Calculated properties

SbTa₇ in #210 / r²SCAN / net spin moment 0.0 μB per atom
BCPSi in #156 / r²SCAN / volumetric mass density 3.08 g cm⁻³ / signed distance to the hull of all other phases (positive above) 144 meV per atom / atomisation energy per atom 5.71 eV/atom